First-principles data

compound; space group; case; theory; remark; result
MgO; Fm-3m; Zr on Mg's site, charge +1, 1 unpaired electron, no free-carrier scattering, 1e20 defects/cm³; PBEsol (partly with r²SCAN force constants) + T-matrix and Boltzmann transport; "the same calculation in r2SCAN missed its lab check on dopants that give free carriers; leaves out scattering by the defect's spin or reorientation; sensitive to a small gap between the defect's levels"; "mean phonon-defect scattering rate at 2 THz (mass perturbation only) 1.1 ns⁻¹; mean phonon-defect scattering rate at 3 THz (mass perturbation only) 10 ns⁻¹; mean phonon-defect scattering rate at 4 THz (mass perturbation only) 110 ns⁻¹; mean phonon-defect scattering rate at 6 THz (mass perturbation only) 95 ns⁻¹; mean phonon-defect scattering rate at 8 THz (mass perturbation only) 28 ns⁻¹; mean phonon-defect scattering rate at 12 THz (mass perturbation only) 19 ns⁻¹"
3C-CSi; -; titanium substitutional on carbon, charge +1, 1 unpaired electron, Ti relaxed off the site, like an interstitial beside a vacancy, no free-carrier scattering, 1e20 defects/cm³; HSE06 (partly with r²SCAN force constants) + T-matrix and Boltzmann transport; "the same calculation in r2SCAN missed its lab check on dopants that give free carriers; leaves out scattering by the defect's spin or reorientation; from a small supercell, whose images affect the defect strongly"; "mean phonon-defect scattering rate at 2 THz (mass perturbation only) 0.12 ns⁻¹; mean phonon-defect scattering rate at 3 THz (mass perturbation only) 0.69 ns⁻¹; mean phonon-defect scattering rate at 4 THz (mass perturbation only) 2.8 ns⁻¹; mean phonon-defect scattering rate at 6 THz (mass perturbation only) 31 ns⁻¹; mean phonon-defect scattering rate at 8 THz (mass perturbation only) 99 ns⁻¹; mean phonon-defect scattering rate at 12 THz (mass perturbation only) 37 ns⁻¹"
GaInO4Zn; No. 160; iron substitutional on zinc, ordered model, charge +2, 4 unpaired electrons, no free-carrier scattering, 1e20 defects/cm³; PBEsol (partly with r²SCAN force constants) + T-matrix and Boltzmann transport; "the same calculation in r2SCAN missed its lab check on dopants that give free carriers; leaves out scattering by the defect's spin or reorientation; the real, disordered material conducts heat much less well"; mean phonon-defect scattering rate at 1.5 THz (mass perturbation only) 0.013 ns⁻¹
cubic SeZn; -; boron substitutional on selenium, charge -1, 2 unpaired electrons, no free-carrier scattering, 1e20 defects/cm³; r²SCAN + T-matrix and Boltzmann transport; "this method missed its lab check on dopants that give free carriers; leaves out scattering by the defect's spin or reorientation"; "mean phonon-defect scattering rate at 0.5 THz (mass perturbation only) 0.018 ns⁻¹; mean phonon-defect scattering rate at 1 THz (mass perturbation only) 0.31 ns⁻¹; mean phonon-defect scattering rate at 1.5 THz (mass perturbation only) 1.8 ns⁻¹; mean phonon-defect scattering rate at 2 THz (mass perturbation only) 8.0 ns⁻¹; mean phonon-defect scattering rate at 3 THz (mass perturbation only) 27 ns⁻¹"
bixbyite In2O3; Ia-3; Mn on In's site, C2-symmetric In site, charge +2, 2 unpaired electrons, no free-carrier scattering, 1e20 defects/cm³; r²SCAN + T-matrix and Boltzmann transport; "this method missed its lab check on dopants that give free carriers; leaves out scattering by the defect's spin or reorientation; sensitive to a small gap between the defect's levels"; "mean phonon-defect scattering rate at 0.5 THz (mass perturbation only) 0.0042 ns⁻¹; mean phonon-defect scattering rate at 1 THz (mass perturbation only) 0.064 ns⁻¹; mean phonon-defect scattering rate at 1.5 THz (mass perturbation only) 0.32 ns⁻¹; mean phonon-defect scattering rate at 2 THz (mass perturbation only) 1.0 ns⁻¹; mean phonon-defect scattering rate at 3 THz (mass perturbation only) 5.5 ns⁻¹; mean phonon-defect scattering rate at 4 THz (mass perturbation only) 22 ns⁻¹"
zinc-blende AlP; F-43m; Ru on Al's site, charge +1, no free-carrier scattering, 1e20 defects/cm³; PBEsol (partly with r²SCAN force constants) + T-matrix and Boltzmann transport; the same calculation in r2SCAN missed its lab check on dopants that give free carriers; "mean phonon-defect scattering rate at 1 THz (mass perturbation only) 0.39 ns⁻¹; mean phonon-defect scattering rate at 1.5 THz (mass perturbation only) 3.1 ns⁻¹; mean phonon-defect scattering rate at 2 THz (mass perturbation only) 22 ns⁻¹; mean phonon-defect scattering rate at 3 THz (mass perturbation only) 120 ns⁻¹; mean phonon-defect scattering rate at 4 THz (mass perturbation only) 48 ns⁻¹; mean phonon-defect scattering rate at 6 THz (mass perturbation only) 36 ns⁻¹"
wurtzite ZnO; P63mc; Pt on Zn's site, charge -1, 1 unpaired electron, Pt relaxed off the site, no free-carrier scattering, 1e20 defects/cm³; PBEsol (partly with r²SCAN force constants) + T-matrix and Boltzmann transport; "the same calculation in r2SCAN missed its lab check on dopants that give free carriers; leaves out scattering by the defect's spin or reorientation; the longest shear waves are probably too slow"; "mean phonon-defect scattering rate at 0.5 THz (mass perturbation only) 0.054 ns⁻¹; mean phonon-defect scattering rate at 1 THz (mass perturbation only) 1.1 ns⁻¹"
diamond (C); -; substitutional calcium impurity, neutral, 1e20 defects/cm³; r²SCAN + T-matrix and Boltzmann transport; "this method missed its lab check; rough, as its electronic state depends on the k-points; sensitive to a small gap between the defect's levels"; "mean phonon-defect scattering rate at 4 THz (mass perturbation only) 0.27 ns⁻¹; mean phonon-defect scattering rate at 6 THz (mass perturbation only) 1.7 ns⁻¹; mean phonon-defect scattering rate at 8 THz (mass perturbation only) 8.1 ns⁻¹; mean phonon-defect scattering rate at 12 THz (mass perturbation only) 160 ns⁻¹; mean phonon-defect scattering rate at 16 THz (mass perturbation only) 130 ns⁻¹; mean phonon-defect scattering rate at 24 THz (mass perturbation only) 70 ns⁻¹"
m-HfO2; -; boron substitutional on hafnium, charge +3, B relaxed off the site, like an interstitial beside a vacancy, no free-carrier scattering, 1e20 defects/cm³; PBEsol (partly with r²SCAN force constants) + T-matrix and Boltzmann transport; "the same calculation in r2SCAN missed its lab check on dopants that give free carriers; the host's anharmonic force constants fit less well than usual"; "mean phonon-defect scattering rate at 1.5 THz (mass perturbation only) 0.91 ns⁻¹; mean phonon-defect scattering rate at 2 THz (mass perturbation only) 2.7 ns⁻¹; mean phonon-defect scattering rate at 3 THz (mass perturbation only) 14 ns⁻¹; mean phonon-defect scattering rate at 4 THz (mass perturbation only) 39 ns⁻¹; mean phonon-defect scattering rate at 6 THz (mass perturbation only) 52 ns⁻¹; mean phonon-defect scattering rate at 8 THz (mass perturbation only) 16 ns⁻¹"
zinc-blende GaAs; F-43m; Ni on Ga's site, neutral, 3 unpaired electrons, 1e20 defects/cm³; r²SCAN + T-matrix and Boltzmann transport; "this method missed its lab check; leaves out scattering by the defect's spin or reorientation"; "mean phonon-defect scattering rate at 0.5 THz (mass perturbation only) 0.00028 ns⁻¹; mean phonon-defect scattering rate at 1 THz (mass perturbation only) 0.0053 ns⁻¹; mean phonon-defect scattering rate at 1.5 THz (mass perturbation only) 0.041 ns⁻¹; mean phonon-defect scattering rate at 2 THz (mass perturbation only) 0.31 ns⁻¹; mean phonon-defect scattering rate at 3 THz (mass perturbation only) 1.3 ns⁻¹; mean phonon-defect scattering rate at 4 THz (mass perturbation only) 0.20 ns⁻¹"
α-Ga2O3; R-3c; La on Ga's site, neutral, La relaxed off the site, 1e20 defects/cm³; r²SCAN + T-matrix and Boltzmann transport; "this method missed its lab check; the change in the bonds probably reaches beyond the atoms calculated"; "mean phonon-defect scattering rate at 1.5 THz (mass perturbation only) 0.30 ns⁻¹; mean phonon-defect scattering rate at 2 THz (mass perturbation only) 1.3 ns⁻¹; mean phonon-defect scattering rate at 3 THz (mass perturbation only) 19 ns⁻¹; mean phonon-defect scattering rate at 4 THz (mass perturbation only) 50 ns⁻¹; mean phonon-defect scattering rate at 6 THz (mass perturbation only) 30 ns⁻¹; mean phonon-defect scattering rate at 8 THz (mass perturbation only) 30 ns⁻¹"
zinc-blende InAs; F-43m; Au on In's site, neutral, 2 unpaired electrons, 1e20 defects/cm³; r²SCAN + T-matrix and Boltzmann transport; "this method missed its lab check; leaves out scattering by the defect's spin or reorientation; the host's gap nearly or wholly closes in this functional; sensitive to a small gap between the defect's levels"; "mean phonon-defect scattering rate at 0.5 THz (mass perturbation only) 0.037 ns⁻¹; mean phonon-defect scattering rate at 1 THz (mass perturbation only) 1.8 ns⁻¹; mean phonon-defect scattering rate at 1.5 THz (mass perturbation only) 22 ns⁻¹; mean phonon-defect scattering rate at 2 THz (mass perturbation only) 9.5 ns⁻¹"
zinc blende GeSi; No. 216; iridium substitutional on germanium, ordered model, neutral, 1 unpaired electron, 1e20 defects/cm³; r²SCAN + T-matrix and Boltzmann transport; "this method missed its lab check; leaves out scattering by the defect's spin or reorientation; the real, disordered material conducts heat much less well"; "mean phonon-defect scattering rate at 0.5 THz (mass perturbation only) 0.028 ns⁻¹; mean phonon-defect scattering rate at 1 THz (mass perturbation only) 0.59 ns⁻¹; mean phonon-defect scattering rate at 1.5 THz (mass perturbation only) 5.6 ns⁻¹; mean phonon-defect scattering rate at 2 THz (mass perturbation only) 71 ns⁻¹; mean phonon-defect scattering rate at 3 THz (mass perturbation only) 56 ns⁻¹; mean phonon-defect scattering rate at 4 THz (mass perturbation only) 37 ns⁻¹"
hexagonal GaN; -; platinum substitutional on gallium, charge -1, 2 unpaired electrons, no free-carrier scattering, 1e20 defects/cm³; r²SCAN + T-matrix and Boltzmann transport; "this method missed its lab check on dopants that give free carriers; leaves out scattering by the defect's spin or reorientation"; "mean phonon-defect scattering rate at 1 THz (mass perturbation only) 0.17 ns⁻¹; mean phonon-defect scattering rate at 1.5 THz (mass perturbation only) 1.1 ns⁻¹; mean phonon-defect scattering rate at 2 THz (mass perturbation only) 5.0 ns⁻¹; mean phonon-defect scattering rate at 3 THz (mass perturbation only) 100 ns⁻¹; mean phonon-defect scattering rate at 4 THz (mass perturbation only) 75 ns⁻¹; mean phonon-defect scattering rate at 6 THz (mass perturbation only) 33 ns⁻¹"
α-Al2O3; R-3c; Se on O's site, charge +4, Se relaxed off the site, like an interstitial beside a vacancy, no free-carrier scattering, 1e20 defects/cm³; PBEsol (partly with r²SCAN force constants) + T-matrix and Boltzmann transport; the same calculation in r2SCAN missed its lab check on dopants that give free carriers; "mean phonon-defect scattering rate at 2 THz (mass perturbation only) 0.53 ns⁻¹; mean phonon-defect scattering rate at 3 THz (mass perturbation only) 3.8 ns⁻¹; mean phonon-defect scattering rate at 4 THz (mass perturbation only) 25 ns⁻¹; mean phonon-defect scattering rate at 6 THz (mass perturbation only) 130 ns⁻¹; mean phonon-defect scattering rate at 8 THz (mass perturbation only) 63 ns⁻¹; mean phonon-defect scattering rate at 12 THz (mass perturbation only) 30 ns⁻¹"